Computed values

| Crystal | Space group | Functional | Magnetization M [Bohr magnetons per atom] |
|---|---|---|---|
| orthorhombic CrPtYO5 | P212121 | r2SCAN+U | 0.00 |